At the PET-MAD-S 1.6 (machine-learned potential) level, LiCaSb [P4/nmm] shows a Hill-averaged shear modulus GH of 26.43 GPa, a Young's modulus (Voigt–Reuss–Hill average) of 64.21 GPa, an elastic tensor component C11 of 82.44 GPa, an elastic tensor component C12 of 14.64 GPa, an elastic tensor component C13 of 25.20 GPa and an elastic tensor component C33 of 48.56 GPa.
At the GGA-PBEsol level, delafossite AgAlO2 [R-3m] shows a Hill-averaged shear modulus GH of 65.29 GPa, a Young's modulus (Voigt–Reuss–Hill average) of 173.8 GPa, an elastic tensor component C11 of 303.8 GPa, an elastic tensor component C12 of 85.94 GPa and an elastic tensor component C13 of 73.53 GPa.
According to r²SCAN, PbF2 [Fm-3m] has a Hill-averaged shear modulus GH of 24.79 GPa, a Young's modulus (Voigt–Reuss–Hill average) of 67.29 GPa, an elastic tensor component C11 of 114.1 GPa, an elastic tensor component C12 of 60.57 GPa, an elastic tensor component C44 of 23.56 GPa and a highest phonon frequency at q = 0 for the cell used in the calculation of 332.5 cm^-1. Experimentally, it has a shear modulus of 22.97 GPa (fluorite, 300 K, Hill average of single-crystal elastic constants, ultrasonic pulse), a Young's modulus of 60.6 GPa (β), a C11 of 88.8 GPa (fluorite, single crystal), a C12 of 47.2 GPa (cubic, single crystal, 300 K) and a C44 of 24.54 GPa (cubic, single crystal, 300 K).
At the GGA-PBEsol level, BaMg2O3 [Immm] shows a Hill-averaged shear modulus GH of 66.80 GPa, a Young's modulus (Voigt–Reuss–Hill average) of 168.0 GPa, a Poisson's ratio from the Hill-averaged bulk and shear moduli of 0.257, a longitudinal wave speed cL in a polycrystal of 6.427 km s⁻¹ and a polycrystalline shear wave velocity of 3.673 km s⁻¹.